Simulation summary

r2SCAN meta-GGA predicts that Li2MgTi2N4 (space group R-3m) has an E_form of -1.38 eV per atom.
r2SCAN meta-GGA predicts that RuB₄S₄ (space group P1, triclinic) has an E_form of -0.18 eV per atom.
r2SCAN meta-GGA gives Ho2CF2 (space group P-3m1) an E_form of -2.73 eV per atom.
r2SCAN+rVV10 gives Li2PbCl6 (space group R-3) an E_form of -1.46 eV per atom.
r2SCAN meta-GGA gives ThAgAu2 (space group Fm-3m) an E_form of -0.55 eV per atom.
r2SCAN meta-GGA predicts that Ac₂ThO₅ (actinium thorium oxide) (space group R3̄m, rhombohedral) has an E_form of -3.81 eV per atom.
r2SCAN+rVV10 gives olivine-type InLiGeO₄ an E_form of -2.02 eV per atom.
r2SCAN meta-GGA gives MgCr₂Te₃ (magnesium chromium telluride) (space group P6₃/mmc, hexagonal) an E_form of -0.55 eV per atom.
BEEF-vdW predicts that ScZrCH (space group P3m1, trigonal) has an E_form of -0.59 eV per atom.
DFT (PBE) predicts that intermetallic Ca₂PdPt (space group Fm3̄m, cubic) has an E_form of -0.78 eV per atom.
r2SCAN meta-GGA predicts that intermetallic Ba₂IrGa (space group Pnma, orthorhombic) has an E_form of -0.47 eV per atom.
r2SCAN meta-GGA gives intermetallic AcMgNi₄ (space group F4̄3m, cubic) an E_form of -0.12 eV per atom.
When CoSe (P63/mmc) is measured, the formation enthalpy is -14.6 kcal/mol (298 K). r2SCAN meta-GGA predicts that tetragonal CoSe (space group P4/nmm, tetragonal) has an E_form of -0.21 eV per atom.
r2SCAN meta-GGA predicts that LiAlS₂ (lithium aluminum sulfide) (space group P1, triclinic) has an E_form of -1.45 eV per atom.
r2SCAN+rVV10 predicts that Na₃YCl₆ (sodium yttrium chloride) (space group Fddd, orthorhombic) has an E_form of -2.36 eV per atom.
r2SCAN+rVV10 gives MgMo2S7 (space group P-421m) an E_form of -0.54 eV per atom.
r2SCAN meta-GGA gives BaSm₂PdO₅ (barium samarium palladium oxide) (space group P4/mbm, tetragonal) an E_form of -2.92 eV per atom.
r2SCAN meta-GGA gives NaNi₂Si₂ (sodium nickel silicide) (space group I4/mmm, tetragonal) an E_form of -0.30 eV per atom.
r2SCAN meta-GGA gives intermetallic NiPdBi₂ (space group Pmma, orthorhombic) an E_form of -0.13 eV per atom.
r2SCAN meta-GGA predicts that Mo₅As₄ (molybdenum arsenide) (space group I4/m, tetragonal) has an E_form of -0.32 eV per atom.
r2SCAN+rVV10 predicts that CuGaSnSe₄ (copper gallium tin selenide) (space group I4̄, tetragonal) has an E_form of -0.50 eV per atom.
r2SCAN meta-GGA gives ZnLi₂SiO₄ (space group Pmn2₁, orthorhombic) an E_form of -2.50 eV per atom.
r2SCAN+rVV10 predicts that ThZnPN (space group R-3m) has an E_form of -1.37 eV per atom.
Experimentally, MgSeO4(H2O)1 (phase not stated) has a formation enthalpy of -1298.2 kJ/mol (powder, 298.15 K, solution calorimetry). DFT (PBEsol) gives kieserite-type MgSeO₄·H₂O an E_form of -1.39 eV per atom.